When an F atom (bonded to Al of the surface; accepting an H bond from O) of reacted HF (split into F (on Al) and H (on O)) on clean amorphous Al$_{2}$O$_{3}$ surface (at a coverage of 0.90/nm²) is calculated with r²SCAN ΔSCF on r²SCAN+rVV10 geometries (remark: its lab check passed, but had no case like this; one small patch, and a learned potential made the glass; other products may be lower), the BE(F 1s) relative to E$_{vac}$ of the surface prior to adsorption (single-line experimental calibration) is 691.27 eV.
When Mg at the Hf position in monoclinic hafnium oxide (optimal growth conditions for doping, Mg at -4.85 eV and Hf at -9.21 eV on a chemical-potential scale where the pure elements are 0) is calculated with r²SCAN with HSE06 band edges + a polaron self-interaction correction (remark: not checked against measurements), the defect formation energy ΔH$_{D}$,q (q = -1, E$_{F}$ = E$_{V}$) is 4.35 eV.
We ran transition-state theory on HSE06-D3(BJ)//r²SCAN+rVV10 on the reaction N-H* + HfCl4 → N-HfCl3* + HCl at a full inhibitor layer of butyltrihydroxysilane (bound by Si(nBu)(OH)3 + NH2* → SiC4H11O3* + NH3; 3.4 per nm²), less one molecule per cell, on a-Si$_{3}$N$_{4}$ slab terminated by NH$_{2}$ (4.3 nm⁻²) and NH (4.3 nm⁻²) (1.16 nm² surface unit cell, gas-phase pressure of 10 Pa) (remark: not checked against measurements; an unconfirmed saddle; its edge-sharing tetrahedra may be unusually reactive; one patch of a glass that a learned potential made; the reference layer relaxed to a lower form; the separated products may be too high; the slab has a lower form; with estimated vibrations) and found that its log10 of the net rate per site in s⁻¹ at 150 °C, ignoring competing reactions is -11.5, its log10 of the net rate per site in s⁻¹ at 250 °C, ignoring competing reactions is -6.1 and its log10 of the net rate per site in s⁻¹ at 350 °C, ignoring competing reactions is -2.7.
When an In atom (with a share of the trapped electrons; neighbours O at 2.07, 2.12 and 2.23 Å; nearest metal Ga at 2.67 Å; 1.41 Å from the defect) at an O vacancy (charge 0; the missing O was bonded to 1 In, 1 Ga and 1 Zn; nearest metals In at 1.4 Å, Ga at 1.4 Å, Zn at 2.6 Å, Zn at 3.4 Å and Zn at 3.5 Å) in amorphous InGaZnO$_{4}$ with a low mass density of 5.24 g cm⁻³ is calculated with DFT-r2SCAN (remark: such values missed their lab check, which had only other elements; a learned potential made the glass), the nuclear quadrupole interaction constant C_Q(¹¹⁵In) is 387 MHz and the EFG asymmetry parameter η is 0.84.
When the reaction [C5H13O2Si]* + Mo(cht)(CO)3 → [C5H13O2Si]Mo(cht)(CO)2* + CO (Mo(cht)(CO)3 = tricarbonyl(cycloheptatriene)molybdenum) at a full inhibitor layer of trimethoxy(propyl)silane (bound by Si(nPr)(OMe)3 + H* → SiC5H13O2* + CH4O; 2.8 per nm²), less one molecule per cell, on amorphous SiO$_{2}$ with 4.1 OH/nm² (1.45 nm² surface unit cell, gas-phase pressure of 10 Pa) is calculated with transition-state theory on r²SCAN+rVV10 (remark: not checked against measurements; from a constrained structure, not a true saddle; one patch of a glass that a learned potential made; the constraint may raise the top; the slab has a lower form; with estimated vibrations), the log10 of the net rate per site in s⁻¹ at 150 °C, ignoring competing reactions is -15.6, the log10 of the net rate per site in s⁻¹ at 250 °C, ignoring competing reactions is -12.9 and the log10 of the net rate per site in s⁻¹ at 350 °C, ignoring competing reactions is -11.1.
When manganese cluster containing 2 atoms, supported on copper(111) (lowest-energy structure found, unreacted with the surface) is calculated with DFT-PBEsol (remark: the same calculation in r2SCAN+rVV10 missed its lab check), the energy per atom to break the cluster up completely into isolated adatoms on the surface is 0.06 eV, the detachment energy of one atom to an isolated adatom is 0.11 eV and the average energy per atom needed to remove all atoms of the cluster from the surface to vacuum as free atoms is 2.91 eV.
When an In atom (bonded to 5 O; to 6 O without the defect; 2.06 Å from the defect) at an O vacancy (charge +2; the missing O was bonded to 1 In, 2 Ga and 1 Zn; nearest metals Zn at 2.0 Å, In at 2.1 Å, Ga at 2.2 Å, Ga at 2.3 Å and In at 3.7 Å) in amorphous oxide with a metal composition of In:Ga:Zn = 3:1:2 is calculated with HSE06 on r²SCAN geometries (remark: such values missed their lab check, which had only other elements; a learned potential made the glass; includes a lasting rearrangement of the glass), the nuclear quadrupole interaction constant C_Q(¹¹⁵In) is -350 MHz.
When a surface Ru atom (bonded to 9 Ru, and to 2 N of the adsorbate; level with the adsorbate-free surface's top heavy atom) beside intact adsorbed N2O on uncovered (0001) face of ruthenium (at a coverage of 0.99/nm²) is calculated with r²SCAN ΔSCF on r²SCAN+rVV10 geometries (remark: at best metastable, as a reacted form is lower), the Ru 3d5/2 BE (vs. E$_{F}$, one-point calibration to experiment) is 279.88 eV, the Ru 3d5/2 binding energy shift relative to the substrate peak is -0.11 eV, the Ru 3d5/2 XPS shift due to initial-state effects, measured from the substrate's own peak is -0.09 eV and the Ru 3d5/2 core-level shift from the substrate line (final-state part only) is -0.02 eV.
When the reaction In(CH3)3(g) + NH2* → NH(In(CH3)2)* + CH4(g) (exchange with a surface group; the two bonds swap partners) at a surface Al atom on otherwise unpassivated AlN(10$\bar{1}$0) surface (with an H-terminated N neighbour, 1.23 nm² supercell) is calculated with transition-state theory on rev-vdW-DF2//r²SCAN+rVV10 (remark: not checked against measurements; the reference surface relaxed to a lower form; the surface rearranged as it relaxed), the decadic logarithm of the rate per available site in 1/s, from the gas phase over the barrier, at 1 Torr and 1100 °C is 1.0, the decadic logarithm of the rate per available site in 1/s, from the gas phase over the barrier, at 1 Torr and 1350 °C is 0.8, the decadic logarithm of the rate per available site in 1/s, from the gas phase over the barrier, at 1 Torr and 1600 °C is 0.8, the log10 k (s⁻¹) for barrier crossing from the adsorbed state, 1100 °C is 7.4, the log10 k (s⁻¹) for barrier crossing from the adsorbed state, 1350 °C is 8.3 and the log10 k (s⁻¹) for barrier crossing from the adsorbed state, 1600 °C is 9.0.
When Sn-doped rutile TiO$_{2}$ (1 Sn replacing Ti in 8 formula units) ((110) epilayer, biaxial strain +2%, SG Cm) is calculated with DD-PBE0 on r²SCAN+rVV10 geometries (remark: not checked against measurements), the theoretical bandgap energy is 3.3 eV.
When Mo(C2H4)F4 adsorbed on Mo(110) is calculated with rev-vdW-DF2 (remark: this method missed its lab check; some starts fell apart, so it may be short-lived), the formation energy relative to Mo(s), CH$_{4}$(g), HF(g) and H$_{2}$(g) is -2.92 eV.
When Mg in place of Zn paired with Mg in place of Zn at the 180° domain wall on (21-30) in wurtzite ZnO (an IDB* with a kink every 2½ cells, whose step moves those kinks, charge 0, defect at (0.333, 0.667, 0) and (-0.333, 0.333, -0.5) of the non-polar parent's cell, one defect per 89 Å² of wall) is calculated with PBEsol on r²SCAN+rVV10 geometries (remark: not checked against measurements), the trapping energy of the defect at the domain wall, positive if attractive is 0.022 eV and the magnitude of the energy change of the defect from one domain to the other is 0.000 eV.
When the reaction BH* → B* + H* (decomposition of an adsorbed fragment; the group's H moves to a surface Si atom that is two bonds from its site) bridging the two atoms of one dimer (Si and Si) on otherwise bare Si(001)-(2×1) (in-plane supercell area 2.36 nm²) is calculated with r²SCAN+rVV10 (remark: this method missed its lab check on barriers), the E$_{act}$ is 1.71 eV and the reverse activation barrier E$_{a}$(rev) is 1.04 eV.
We ran ωB97M-V/SMD//B3LYP-D4 with no outer waters and a literature proton hydration energy on the aqueous half-reaction [Ru(H2O)6]³⁺ + e⁻ ⇌ [Ru(H2O)6]²⁺ (remark: this method missed its lab check; the method's mean absolute error on like measurements is 0.49 V) and found that its standard-state reduction potential referenced to SHE is 1.13 V.
We ran PBE0-D3(BJ)//ωB97X-D3(BJ) on the gas-phase dissociative electron attachment e⁻ + ZnMe(NEt2) → Zn(NEt2) + CH3⁻ (remark: not checked against measurements) and found that its 0 K thermochemical limit for the reaction is 3.26 eV.
When the reaction Rh(MeCp)* + H* → Rh* + MeCpH* on Rh(111) (MeCpH: 1-methylcyclopentadiene) is calculated with rev-vdW-DF2 (remark: this method puts whole depositions too far uphill), the ΔE$_{rxn}$ (species adsorbed separately) is 0.74 eV.
When a F interstitial in hafnon (hafnium silicate) (at the global minimum of its migration energy profile) is calculated with DFT-r2SCAN (remark: a rival form or path lies close; not checked against measurements), the algebraically smallest eigenvalue of P$_{ij}$, the elastic dipole tensor, in the +1 charge state with E$_{F}$ at the valence-band edge (positive if the crystal expands) is 3.7 eV, the second-largest principal value of the elastic dipole tensor P$_{ij}$ at q = +1 with the Fermi level at the valence band edge (positive sign for expansion) is 16.1 eV and the largest eigenvalue of the defect force-dipole tensor at charge +1, with the Fermi level at the valence band edge (positive when the defect expands the lattice) is 19.7 eV.
When an O atom (bonded to 3 Si at 1.75 to 1.88 Å; 4.6 Å from the defect's centre; 4.8 Å into the amorphous SiO2 from the interface) at an O vacancy (charge +2; 4.4 Å into the amorphous SiO2 from the interface) in a stack of amorphous SiO2 on amorphous InGaZnO4 (model 2) is calculated with r²SCAN ΔSCF on HSE06 geometries (remark: atoms' shifts narrowly missed their lab check; one small model of the interface; not converged with the cell's size), the change in the same atom's O 1s binding energy on introducing the defect is 2.92 eV.
When an isolated [100] nanowire with a diameter of 1.19 nm, made of nickel monosilicide (Pnma, orthorhombic) (48-atom Ni$_{24}$Si$_{24}$ repeat unit, axial transport at 300 K) is calculated with DFT-r2SCAN (remark: not checked against measurements), the ballistic conductance at E − E$_{F}$ = -0.2 eV is 4.38 G₀, the ballistic conductance at E − E$_{F}$ = -0.1 eV is 4.65 G₀, the ballistic conductance at E − E$_{F}$ = +0.1 eV is 4.07 G₀ and the ballistic conductance at E − E$_{F}$ = +0.2 eV is 4.95 G₀.
We ran r²SCAN with HSE06 band edges on an As interstitial in HZO (P$\bar{1}$, triclinic) (ordered alloy, elemental reference states for all atomic chemical potentials) (remark: a lower state may be missing; not checked against measurements) and found that its formation energy with the Fermi level at midgap is 4.27 eV and its thermodynamically stable charge state at E$_{F}$ = E$_{VBM}$ + E$_{g}$/2 is 3 e.
We ran LAK on r²SCAN geometries on GaAs (space group F-43m) doped with 3.4×10²⁰ cm⁻³ Si occupying 1.56% of the As sublattice (periodically doped with neutral impurities, r2SCAN cell parameters from before doping, excluding SOC) (remark: not checked against measurements) and found that its hole–dopant scattering potential (rms matrix element × cell volume) for states 0.48 Å⁻¹ apart and 0.20 eV from the band edge is 55 eV Å³.
When the reaction [C4H7O]* + Ru(tmm)(CO)3 → [C4H7O]Ru(tmm)(CO)2* + CO (Ru(tmm)(CO)3 = tricarbonyl(trimethylenemethane)ruthenium) at a full inhibitor layer of butanal (bound by butanal → C4H7O* + H*; 3.8 per nm²) on bare C54-TiSi2(001) (1.57 nm² cell) is calculated with optB88-vdW//r²SCAN+rVV10 (remark: not checked against measurements; from a constrained structure, not a true saddle; the constraint may raise the top; the slab has a lower form), the TS energy relative to separated reactants is 1.56 eV and the activation energy from the adsorbed state is 2.46 eV.
When free-standing TiO$_{2}$ in the rutile structure (P42/mnm, (101) slab, thickness = 6 cation layers) (before adsorption) is calculated with r²SCAN+rVV10 (remark: not checked against measurements; these methods wrongly put other TiO2 phases below rutile), the total energy minus that of the bulk rutile (P42/mnm) phase is 380.2 meV per cation.